DFT results

a regular In-O bond near the interface of amorphous SiO2 on amorphous InGaZnO4 (model 2), 0.4 Å into the amorphous SiO2 from interface 1, total charge 0, reaction: among the atoms of In-O + HCl, a step that breaks In-O, In-O and In-O and forms In-O, In-O, In-Cl and Zn-O; r²SCAN+rVV10 (remark: one path at one site in one model; an end point may not be fully relaxed; may include a change elsewhere in the stack; not checked against measurements); IS energy referenced to the separated reactants, neutral site and gas-phase HCl 0.46 eV; energy of the reaction-path end point relative to the neutral site and HCl at infinite separation 0.51 eV
a regular C-C bond near the interface of SiO2 on the polar faces of 4H-SiC (model 4), 1.1 Å into the 4H-SiC from interface 1, the Si face, (0001), of 4H-SiC against SiO2, total charge 0, reaction: C-C + HCl → C-Cl + H-C; r²SCAN+rVV10 (remark: one path at one site in one model; not checked against measurements); IS energy referenced to the separated reactants, neutral site and gas-phase HCl 0.59 eV; apparent reaction barrier measured from the isolated neutral site and gaseous HCl 4.99 eV